Calculated properties

r²SCAN predicts that AlCo₃Tc₂ [No. 65] has a largest atomic magnetic moment of 1.81 μ_B, a μ0M of 1.13 T, a magnitude of the spin polarisation P at the Fermi energy of 19 % and an energy of the lowest non-ferromagnetic order relative to the ferromagnetic state of 31 meV per magnetic atom.
When FeTe (P4/nmm) is measured, the ordered moment is 2.3 μB (for Fe, approximate). r2SCAN+rVV10 predicts that FeTe [No. 67] has a largest atomic magnetic moment of 3.06 μ_B, a μ0M of 0.00 T and an energy of the lowest non-ferromagnetic order relative to the ferromagnetic state of -133 meV per magnetic atom.
revTPSS gives Y8TcSi7O28 [Cm] (remark: the magnetic order is undecided) a largest atomic magnetic moment of 0.46 μ_B and a μ0M of 0.02 T.
r²SCAN predicts that YCoNi4 [P-6m2] (remark: the magnetic order is undecided) has a largest atomic magnetic moment of 1.74 μ_B, a μ0M of 0.46 T, a magnitude of the spin polarisation P at the Fermi energy of 67 % and an energy of the lowest non-ferromagnetic order relative to the ferromagnetic state of 0.0 meV per magnetic atom.